First-principles data

rev-vdW-DF2 predicts that Ru(CH₃C(O)CHC(CH₂)O) on the Ru(0001) surface has a shortest bond from adsorbate Ru to surface Ru of 2.33 Å, a shortest C-Ru distance (adsorbate C, surface Ru) of 2.18 Å, a shortest O-Ru distance (adsorbate O, surface Ru) of 2.06 Å, a longest intra-adsorbate C-C bond length of 1.50 Å, a longest intra-adsorbate C-O bond length of 1.31 Å and a ruthenium–oxygen bond length in the adsorbate of 2.06 Å.